According to r2SCAN, interstitial C in PtAl2 (space group Fm-3m) (another low site, C takes a site of Pt and pushes that atom out, C next to 6 Al, host Pt displaced off the lattice sites, 0.60 Å from the nearest ideal Pt site) has a lowest of the three local vibrational mode energies of C (host atoms fixed) of 39 meV, a second-lowest of the three local vibrational mode energies of C (host atoms fixed) of 48 meV and a highest of the three localised-mode energies of carbon (frozen host) of 54 meV. At the r2SCAN level, a carbon interstitial in trigonal V2N (space group No. 162) (most favorable site, C coordination: 6 V + 1 N, host N off-lattice) shows a lowest of the three local vibrational mode energies of C (host atoms fixed) of 84 meV, a second-lowest of the three local vibrational mode energies of C (host atoms fixed) of 84 meV and a highest of the three localised-mode energies of carbon (frozen host) of 85 meV. According to r2SCAN, C_i diffusion in hexagonal Ti2AlN (space group No. 194) (ground state: C on a N site with the N kicked out, highest-energy saddle of migration within (001), C next to 3 Al + 2 Ti) has a lower C vibrational frequency ħω normal to the jump path in a rigid host lattice of 30 meV and a vibrational quantum of C for the higher of two modes orthogonal to the reaction coordinate (rigid host) of 96 meV.